{"compound": "ordered Sn0.25Si0.125Ge0.625", "space_group": "P3m1", "method": "GFN1-xTB (tight binding)", "energy of mixing ΔE_mix (reference states: SnGe3 and SnSi3, both in space group P3m1) [meV atom⁻¹]": -42.24}